Calculated properties

Sc2C in P-3m1, Ag substituting for Sc, 1 in 18; HSE; electronic DOS in a window of about ±0.4 eV centered on the Fermi energy: 0.445 states/eV per atom
Pd4GaAl3 in R3; GGA-PBEsol; electronic DOS in a window of about ±0.4 eV centered on the Fermi energy: 0.271 states/eV per atom
Sc$_5$As$_4$Se in Immm, #71, neutral missing scandium atom (v$_{Sc}$) (site 1 of 3), supercell of 30 atoms; HSE; electronic DOS in a window of about ±0.4 eV centered on the Fermi energy: 0.083 states/eV per atom
Pd2AuBi in Fm-3m, Si substituting for Bi, 1 in 8; r2SCAN+SOC; electronic DOS in a window of about ±0.4 eV centered on the Fermi energy: 0.371 states/eV per atom
Zr3S3Se2Te in P3m1, Sb substituting for Zr (next to 6 S), 1 in 12; DFT-LDA; electronic DOS in a window of about ±0.4 eV centered on the Fermi energy: 0.172 states/eV per atom
Ir2Ga in P2/m, neutral Ir vacancy (next to 2 Ga and 10 Ir), 24-atom cell; SOGGA; electronic DOS in a window of about ±0.4 eV centered on the Fermi energy: 0.647 states/eV per atom
TiW$_2$Si$_2$C$_5$ in P3m1, #156, gallium at the silicon position (Ga$_{Si}$) (site 2 of 2), site fraction 1/8; GGA-PBEsol; electronic DOS in a window of about ±0.4 eV centered on the Fermi energy: 0.377 states/eV per atom
CuCo$_2$VZr$_2$ in C2/m, #12; WC; electronic DOS in a window of about ±0.4 eV centered on the Fermi energy: 1.104 states/eV per atom
Cd$_2$LaCa in Fm$\bar{3}$m, #225, scandium at the calcium position (Sc$_{Ca}$), Sc doping level: 25%; GGA-PBEsol; electronic DOS in a window of about ±0.4 eV centered on the Fermi energy: 0.810 states/eV per atom
Pd$_9$Ti$_2$Ge in P4/mmm, #123, gold at the palladium position (Au$_{Pd}$) (site 3 of 4), site fraction 1/36; GGA-PBEsol; electronic DOS in a window of about ±0.4 eV centered on the Fermi energy: 0.386 states/eV per atom
Ti4Rh3 in R-3, neutral Rh vacancy, 28-atom cell; HSE; electronic DOS in a window of about ±0.4 eV centered on the Fermi energy: 0.636 states/eV per atom
Cu4Ge in P4/nbm; GGA-PBEsol; electronic DOS in a window of about ±0.4 eV centered on the Fermi energy: 0.274 states/eV per atom
rock-salt scandium monoselenide in Fm$\bar{3}$m, #225, nitrogen at the selenium position (N$_{Se}$), site fraction 1/16; r²SCAN; electronic DOS in a window of about ±0.4 eV centered on the Fermi energy: 0.593 states/eV per atom
Cu$_3$Pt$_5$ in R$\bar{3}$m, #166, neutral missing platinum atom (v$_{Pt}$) (site 1 of 3), supercell of 32 atoms; HSE; electronic DOS in a window of about ±0.4 eV centered on the Fermi energy: 0.479 states/eV per atom
Sc2InSe in R-3m; r2SCAN+SOC; electronic DOS in a window of about ±0.4 eV centered on the Fermi energy: 0.480 states/eV per atom
AgCu$_2$Y$_3$ in P4/mmm, #123; WC; electronic DOS in a window of about ±0.4 eV centered on the Fermi energy: 0.734 states/eV per atom